DFT results

According to mBJ, SrPtO3 [Imma] has a hole mass (harmonic mean over directions) of 1.767 m_e.
According to GFN1-xTB (tight binding), BC8 elemental silicon (under biaxial strain of -1% in the (111) plane) has an energy relative to the unstrained cell of 1.707 meV/atom and a mean in-plane stress, positive in tension of -1.403 GPa.
According to r2SCAN, Ti3InN [Cmmm] has an electron-phonon coupling constant λ of 0.735 and an electrons' mean free path at 300 K of 2.192 nm.
At the r2SCAN+D3(BJ) level, CdIn2SnAs4 [I-42m] (remark: doubtful: it includes the strain energy of another functional's geometry) shows a formation energy of -0.28 eV per atom.
According to PET-OMAD-S (machine-learned potential), ordered Sn0.875Si0.125 [I-42m] has a formation energy of 0.06 eV per atom.
According to HSEsol, Al3As2Sb [I-4m2] (at 4 GPa) has a calculated smallest direct gap of 1.870 eV.
At the PBEsol level, RuRh5 [Cmmm] shows a volume of 13.5 Å³ per atom.
According to LDA, Freon 12 (CCl2F2) [Fdd2] (external pressure of 3 GPa) has a calculated band gap of 5.32 eV.
According to PBEsol, TaPt5 [Cmmm] (external pressure of 2 GPa) has a volume of 15.2 Å³ per atom.
According to HSE06, Ba2ZnF6 [P-3m1] has a calculated smallest direct gap of 8.342 eV.
At the PET-MAD-S 1.6 (machine-learned potential) level, Al6PAs5 [C222] (under biaxial strain of +0.75% in the (001) plane) shows a volume of 22.7 Å³ per atom.
At the rVV10 level, ordered Au2Te0.5Se0.5 [P4mm] shows a volume of 26.5 Å³ per atom.